Computed values

Within RPBE, the orthorhombic Pt2AlGe(110) surface in Pmc21 (slab: large) is found to have an E_ads(O) from RPBE of 0.44 eV, an E_ads of CO (RPBE) of -0.61 eV and an O adsorption energy minus CO adsorption energy (RPBE) of 1.05 eV.